[PET-OMat-S+D3(BJ) (machine-learned potential)] CrAgO3F in No. 12, two-dimensional (2D) nanosheet, 1L: cleavage energy = 0.4 J/m²
[DFT-PBEsol] PdNb, (100)-oriented film, ~9 Å thick, indexed on the ordered crystal's axes, outermost Nb replaced by Hf: density of states N(E) averaged over approximately EF ± 0.2 eV = 0.688 states/eV per atom
[vdW-DF3-opt1] copper palladium nitride in No. 221: density of states N(E) averaged over approximately EF ± 0.4 eV = 0.126 states/eV per atom
[BEEF-vdW] beta-InSe in P63/mmc, Nb substituting for Se, 1 in 16: calculated energy of the lowest unoccupied state relative to the highest occupied state = 0.081 eV
[DFT-PBEsol] CuAgY in No. 107, (110)-oriented surface, 10.0 Å slab: work function Φ = 3.5 eV
[DFT (r2SCAN)] Hf4V4SiGe3 in Amm2: density of states N(E) averaged over approximately EF ± 0.4 eV = 0.512 states/eV per atom, mixing enthalpy with respect to I4/mmm HfVGe and I4/mmm HfVSi = -0.858 meV/atom
[r2SCAN+SOC] Al4Zn4Ag3 in No. 2: calculated E_gap = 0.0 eV
[hybrid DFT (HSE06)] Mo3ZrC2N2 in No. 12, (010)-oriented surface, 4.4 Å slab: calculated E_gap = 0.0 eV
[v2-sregTM] Cd4MgS3Se2 in No. 8: calculated E_gap = 1.2 eV
[vdW-DF-cx] La4Sc, (110) film, about 8 Å thick ({100} on the underlying cubic axes): work function Φ = 2.2 eV
[GFN1-xTB (tight binding)] In3Al3NP5 in P3m1: elastic tensor component C44 = 23.04 GPa, Poisson's ratio νH in the Hill approximation = 0.322, empirically predicted hardness HV = 4.250 GPa
[WC] Ag3Cs3As2 in No. 166: V/N = 31 Å3/atom
[DFT (r2SCAN)] AlGaP2 in No. 156, In substituting for Al (In_Al) (site 3 of 4), 1 in every 16 substituted: ΔE_sub = 0.9 eV
[r2SCAN+D3(BJ)-ATM] monocalcium aluminate in No. 11, Sc substituting for Ca (Sc_Ca), 1 in every 4 substituted: calculated maximum gap around the Fermi energy = 4.710 eV, calculated energy of the lowest unoccupied state relative to the highest occupied state = 0.417 eV
[PET-OMat-S (machine-learned potential)] NiPt2Co in No. 25: lowest ω_opt(Γ) (< 0 if imaginary) = 90.72 cm^-1
[r2SCAN+D3(BJ)] Sn3ZrSe8 in No. 10, two-dimensional (2D) nanosheet, 1L: cleavage energy = 0.3 J/m²
[PBEsol+DMFT] Ir3Cr in No. 221, Mn substituting for Ir (Mn_Ir), 1 in every 24 substituted: largest long-lived d-shell local moment in the paramagnetic state = 2.433 Bohr magnetons, largest instantaneous d-shell moment m_inst = 2.974 Bohr magnetons
[DFT-PBEsol] BaCa3Pd in I4mm: bulk modulus B = 19 GPa
[hybrid DFT (HSE06)] GaPdRu2Sc4 in No. 166, (11-20)-oriented surface, 4.5 Å slab: work function Φ = 3.4 eV
[DFT (r2SCAN)] Sn4GeS5Se5, neutral S vacancy (V_S) (site 1 of 5) in a sheet, 30-atom supercell (remark: doubtful): calculated maximum gap around the Fermi energy = 0.311 eV
[DFT (r2SCAN)] Cu2AgPt9 in No. 123, neutral Pt vacancy (V_Pt) (site 4 of 4), 48-atom supercell: density of states N(E) averaged over approximately EF ± 0.4 eV = 0.806 states/eV per atom
[r2SCAN+rVV10] RhNiP in P4/nmm, (100) surface, 8.7 Å film: work function Φ = 5.1 eV
[r2SCAN+rVV10] FeZr2Sc in No. 99, neutral Zr vacancy (V_Zr) (14-fold site), 32-atom supercell: density of states N(E) averaged over approximately EF ± 0.4 eV = 0.875 states/eV per atom
[r2SCAN+D3(BJ)] Zr2Hf2S7Se in No. 156: a-axis length = 3.667 Å, c = 23.59 Å